{"compound": "Si2COS", "space_group": "Cc", "system": "-2.4% uniaxial strain along [010]", "method": "PBE0@PBE", "computed band-gap energy [eV]": 4.45}
{"compound": "V5CrRu10B4", "space_group": "P4/m, no. 83", "method": "PBE", "total magnetic moment per atom [μB/atom]": 0.04}
{"compound": "ordered Ge0.5Si2.5N4", "space_group": "Pm, no. 6", "system": "+2% uniaxial strain along [100]", "method": "PBE", "mean atomic volume [A^3/atom]": 11.0}
{"compound": "Ga3PAsSb", "space_group": "P3m1, no. 156", "method": "HSE06", "computed direct band gap [eV]": 0.445}
{"compound": "trigonal selenium", "space_group": "P3121, no. 152", "system": "+3% biaxial strain in the (0001) plane, other dimensions held", "method": "LDA", "remark": "doubtful: it relaxed to a cell whose proportions differ from the given one's by over 8%", "conduction-band effective mass [m0]": 0.08}
{"compound": "Bi3SbSTe5", "space_group": "P1, no. 1", "system": "+2.25% shear strain between [010] and [100]", "method": "r2SCAN+D3(BJ)", "energy difference ΔE with respect to the unstrained lattice [meV per atom]": 1.298, "shear stress [GPa]": 0.559}
{"compound": "TiSn2S3Se3", "space_group": "P3m1", "system": "-0.75% biaxial strain in the (0001) plane", "method": "r2SCAN", "computed direct band gap [eV]": 0.508}
{"compound": "ordered TaSi0.5Ge0.5", "space_group": "Pmm2, no. 25", "method": "PBEsol", "unit-cell parameter a [Å]": 3.174, "length of lattice vector b [Å]": 4.048, "unit-cell parameter c [Å]": 5.002, "calculated density [g/cc]": 11.95, "average nearest-neighbour interatomic distance [Å]": 2.671, "shortest bond length from Ta to its first coordination sphere [Å]": 2.661}